compound & space group & case & functional & E$_{surf}$ [J m-2] \\
\hline
(11$\bar{2}$0)-oriented BaSrBiAt surface & #160 & 7.5 Å film & HSE06 & 0.5 \\
(010)-oriented VNi$_{2}$Ge surface & #11 & 3.8 Å film & r2SCAN & 1.8 \\
(110)-oriented AuIn$_{8}$ surface & #139 & 13.9 Å film & PET-MAD-S 1.6 (machine-learned potential) & 0.3 \\
HfPtPd2 & I4/mmm & (100) surface, 9.9 Å film & PET-OMat-S (machine-learned potential) & 1.9 \\